First-principles data

CdMgCl4, nanosheet; rSCAN; electron affinity: 3.6 eV
NaCl-type PdC; PBEsol; theoretical VBM–CBM gap: 0.0 eV
LiAg (space group P3m1), +3% uniaxial strain along [11-20]; WC (remark: doubtful); E_strain: 0.178 meV/atom
Na2HCl (space group R-3m), +0.5% biaxial strain in the (10-10) plane; PBEsol+D3(BJ) (remark: without LO-TO splitting); maximum zone-center phonon frequency (no LO-TO splitting): 702 cm-1
Cs3CoF5 (space group P4/mbm); PBE+U; maximum local spin moment: 2.730 μB
NaCl-type GaAs; PET-OMat-S (machine-learned potential); bulk elastic modulus: 60 GPa; vs expt.: GaAs (F-43m): bulk modulus 76 GPa (polycrystal, 298 K)
ScInN2 (space group P4/mmm); LDA (remark: doubtful); CBM effective mass: 0.30 m_e
Tl2ClBr (space group P4/mmm); GW (G₀W₀@PBE); theoretical VBM–CBM gap: 3.3 eV
CdHgSeTe (space group R3m); Stillinger-Weber (force field); V/N: 31 Å3/atom
Cd3SeTe2 (space group Imm2), (010) plane strained biaxially by -1.5%; WC; V/N: 32 Å3/atom
ScAl3N4 (space group Pm-3m); PBE; CBM effective mass: 0.40 m_e
Cd2Hg2SeTe3 (space group Pm); Stillinger-Weber (force field); frequency of the lowest Γ-point optical mode (negative values denote imaginary frequencies): 45.07 cm-1